Simulation summary

## monoclinic hafnium(IV) oxide in P21/c, F incorporated on the O sublattice paired with Lu incorporated on the Hf sublattice, 3-fold Hf-coordinated O site, mean distance 2.08 Å, total magnetic moment 1 μB for q = +1 and 0 μB for q = 0
HISS results
remark: such values missed their lab check
vertical emission energy for radiative electron capture at charge state +1: 4.34 eV

## β-Ga2O3 in C2/m, Zr on Ga's site next to a vacancy of O, on the Ga site with 6 O neighbours at a mean 2.00 Å and the O site with 3 Ga neighbours at a mean 1.87 Å, net spin 1 μB at charge +2 and 0 μB at charge +1, in a metastable form at charge +2
HISS results
remark: one charge is never the lowest (negative U); the pair isn't bound at some charges; such values missed their lab check
vertical emission energy for radiative electron capture at charge state +2: 1.55 eV
optical ionization energy (vertical) for electron detrapping from charge +1: 4.65 eV